First-principles data

## interstitial H in a non-crystalline In-Sn-Zn mixed oxide (In:Sn:Zn = 4:1:1 by moles of metal), 150-atom sample no. 4, Fermi level at the conduction band minimum, against ½H2
HSE06 hybrid DFT results
remark: a learned potential made the glass; not checked against measurements; the trap may ionise in a larger cell; includes a lasting rearrangement of the glass
defect formation energy at the lowest-energy site (q = -1, OH beside two trapped electrons): 0.52 eV

## an O vacancy in amorphous In-Zn oxide (In:Zn = 1:2), 156-atom sample no. 5, Fermi level at the conduction band minimum, against ½O2
r2SCAN meta-GGA results
remark: a learned potential made the glass; not checked against measurements
site-minimum formation energy, charge +2: 1.45 eV

## H in an interstitial position in amorphous In-Ga-Sn-Zn oxide (In:Ga:Sn:Zn = 2:1:1:2), 145-atom sample no. 2, Fermi level at the conduction band minimum, against ½H2
HSE06 hybrid DFT results
remark: a learned potential made the glass; not checked against measurements
site-minimum formation energy, charge +1: -1.10 eV
energy of formation at the most favourable site (charge -1, only the hydride included at -1): 1.40 eV

## oxygen vacancy in amorphous In–Ga–O (In:Ga = 1:5), 180-atom sample no. 5, Fermi level at the conduction band minimum, against ½O2
HSE06 (relaxed in HSE06) results
remark: a learned potential made the glass; not checked against measurements
site-minimum formation energy, charge +2: 3.05 eV